Q: What does rev-vdW-DF2 give for KPbF3 in Pmmn (remark: doubtful)?
A: The harmonic average of the effective mass of holes over crystal directions is 2.800 mₑ.

Task: estimate the DFT-PBEsol result for ZnCdMg2Se4 in Amm2.
Answer: harmonic average of the effective mass of holes over crystal directions 0.370 mₑ, shear modulus (VRH average) 17.23 GPa, VRH-averaged elastic modulus E 46.51 GPa, Poisson's ratio (Voigt–Reuss–Hill average) 0.350 and aggregate compressional wave velocity V_P 4.126 km s⁻¹

Task: estimate the rVV10 result for VMg2I6 in P-31m (remark: doubtful).
Answer: harmonic average of the effective mass of holes over crystal directions 2.107 mₑ

Q: What does WC give for Ag3NaK4O4 in I-42m (remark: doubtful)?
A: The harmonic average of the effective mass of holes over crystal directions is 1.926 mₑ.

Task: estimate the DFT-PBEsol result for PbSr2 in Fm-3m.
Answer: harmonic average of the effective mass of holes over crystal directions 0.422 mₑ, shear modulus (VRH average) 15.19 GPa, VRH-averaged elastic modulus E 37.86 GPa, elastic stiffness c11 51.41 GPa and elastic stiffness c12 11.62 GPa

Q: What does optB86b-vdW give for LiNa2N9 in C2/m?
A: The harmonic average of the effective mass of holes over crystal directions is 2.198 mₑ and the alloy formation enthalpy from the R-3m parent compounds NaN3 and LiN3 is 8.112 meV atom⁻¹.

Task: estimate the r2SCAN+SOC result for GaCuBeSe3 in Cm (remark: doubtful).
Answer: harmonic average of the effective mass of holes over crystal directions 0.396 mₑ

Q: What does DFT (LDA) give for CdZn5Te6 in R3m?
A: The harmonic average of the effective mass of holes over crystal directions is 0.250 mₑ.

Task: estimate the rVV10 result for Ga4TeSe2S in Cm.
Answer: harmonic average of the effective mass of holes over crystal directions 0.274 mₑ, shear modulus (VRH average) 17.08 GPa, VRH-averaged elastic modulus E 42.97 GPa, ω_max(Γ) of the simulation cell 290.9 cm^-1 and Poisson's ratio (Voigt–Reuss–Hill average) 0.258

Q: What does DFT-PBEsol give for AgAuCl6 in R-3 (remark: doubtful)?
A: The harmonic average of the effective mass of holes over crystal directions is 1.129 mₑ.

Q: What does PBEsol+D3(BJ) give for GaPSe4 in P-42c (remark: doubtful: it relaxed to a cell whose proportions differ from the given one's by over 8%)?
A: The harmonic average of the effective mass of holes over crystal directions is 0.584 mₑ.

Q: What does DFT-PBEsol give for BiCuSrS3 in Cmcm (remark: doubtful)?
A: The harmonic average of the effective mass of holes over crystal directions is 1.511 mₑ.

Q: What does DFT-PBEsol give for CaKSb in P6_3/mmc?
A: The harmonic average of the effective mass of holes over crystal directions is 0.139 mₑ, the shear modulus (VRH average) is 20.33 GPa, the VRH-averaged elastic modulus E is 49.58 GPa, the elastic stiffness c11 is 60.97 GPa and the elastic stiffness c12 is 20.95 GPa.

Q: What does r2SCAN+D4 give for ThAg2Cs2S4 in C2/m (remark: doubtful)?
A: The harmonic average of the effective mass of holes over crystal directions is 1.036 mₑ.

Task: estimate the PBEsol+D3(BJ)-ATM result for TlIrHfMg in F-43m.
Answer: harmonic average of the effective mass of holes over crystal directions 0.480 mₑ, shear modulus (VRH average) 37.87 GPa, VRH-averaged elastic modulus E 105.0 GPa, elastic stiffness c11 163.9 GPa and elastic stiffness c12 149.4 GPa

Task: estimate the DFT-PBEsol result for Cs2KZrOCl5 in I4mm (remark: doubtful).
Answer: harmonic average of the effective mass of holes over crystal directions 1.644 mₑ

Task: estimate the DFT-r2SCAN result for ScZnCsF6 in P312 (remark: doubtful).
Answer: harmonic average of the effective mass of holes over crystal directions 6.869 mₑ

Q: What does DFT-r2SCAN give for Cu3NaSSe in P3m1?
A: The harmonic average of the effective mass of holes over crystal directions is 0.587 mₑ.

Q: What does DFT-PBEsol give for Rb2TeS2 in Cmc2_1?
A: The harmonic average of the effective mass of holes over crystal directions is 0.707 mₑ, the shear modulus (VRH average) is 11.55 GPa, the VRH-averaged elastic modulus E is 28.77 GPa, the Poisson's ratio (Voigt–Reuss–Hill average) is 0.246 and the aggregate compressional wave velocity V_P is 2.956 km s⁻¹.

Task: estimate the SOGGA result for AlSiS3 in P-31m.
Answer: harmonic average of the effective mass of holes over crystal directions 1.292 mₑ

Task: estimate the GLLB-SC result for Cd3MgSeTe3 in Amm2.
Answer: harmonic average of the effective mass of holes over crystal directions 0.303 mₑ

Q: What does DFT-r2SCAN give for Ca3AsIBr2 in P4/mmm?
A: The harmonic average of the effective mass of holes over crystal directions is 0.394 mₑ.

Q: What does LDA (VWN) give for CdKCl2Br in P4/mmm (remark: doubtful)?
A: The harmonic average of the effective mass of holes over crystal directions is 0.532 mₑ.

Q: What does DFT-r2SCAN give for CaK2I2Br2 in Cm (remark: doubtful)?
A: The harmonic average of the effective mass of holes over crystal directions is 1.647 mₑ.

Task: estimate the DFT-PBEsol result for Ga2AlBN4 in P3m1.
Answer: harmonic average of the effective mass of holes over crystal directions 0.613 mₑ, shear modulus (VRH average) 75.52 GPa, VRH-averaged elastic modulus E 202.7 GPa, elastic stiffness c11 296.5 GPa and elastic stiffness c12 198.2 GPa

Task: estimate the DFT-PBEsol result for InSc3GaN5 in Imm2 (remark: doubtful).
Answer: harmonic average of the effective mass of holes over crystal directions 0.453 mₑ

Q: What does DFT-PBEsol give for Na2MgZnB2N4 in C222?
A: The harmonic average of the effective mass of holes over crystal directions is 1.252 mₑ and the ω_max(Γ) of the simulation cell is 1702 cm^-1.

Task: estimate the r2SCAN-L result for In2ScAg3Te6 in C2 (remark: doubtful).
Answer: harmonic average of the effective mass of holes over crystal directions 0.479 mₑ

Task: estimate the GLLB-SC result for Ga4TeS3H4 in P1.
Answer: harmonic average of the effective mass of holes over crystal directions 0.335 mₑ

Task: estimate the DFT (LDA) result for Al2InAsP2 in P3m1.
Answer: harmonic average of the effective mass of holes over crystal directions 0.248 mₑ, shear modulus (VRH average) 40.78 GPa, VRH-averaged elastic modulus E 104.1 GPa, elastic stiffness c11 139.5 GPa and elastic stiffness c12 50.34 GPa

Task: estimate the DFT-PBEsol result for KCs3Se2 in P-4m2.
Answer: harmonic average of the effective mass of holes over crystal directions 1.828 mₑ, shear modulus (VRH average) 5.37 GPa, VRH-averaged elastic modulus E 14.33 GPa, elastic stiffness c11 21.50 GPa and elastic stiffness c12 12.67 GPa

Q: What does DFT-PBEsol give for Y2MgO4 in Cmcm?
A: The harmonic average of the effective mass of holes over crystal directions is 1.102 mₑ.